DFT results

hexagonal DyIrIn [P-62m] by r2SCAN meta-GGA => interband imaginary permittivity ε″ at 3 eV 17, interband imaginary permittivity ε″ at 5 eV 8.3
tetragonal La2Ni4Ga3Ge [P-4m2] by r2SCAN meta-GGA => Ga 4s electron count per atom (filled states) 1.2, occupied Ga 4s band center relative to the Fermi level -6.63 eV, Ga 4p electron count per atom (filled states) 2.3, occupied Ga 4p band center relative to the Fermi level -2.74 eV, Ge 4s electron count per atom (filled states) 1.4, occupied Ge 4s band center relative to the Fermi level -8.75 eV
tetragonal BaFeRuAs2 [I-4m2] by r2SCAN meta-GGA => average QTAIM charge of Ba 1.31 e, average QTAIM charge of Fe 0.54 e, average QTAIM charge of Ru -0.23 e, average QTAIM charge of As -0.81 e
Nd3CuGeSe7 [P63] by r²SCAN+rVV10 shifted to the HSE06 gap => RI at 589 nm (polarization ⊥ c) 3.16, refractive index along the c axis at 589 nm 3.03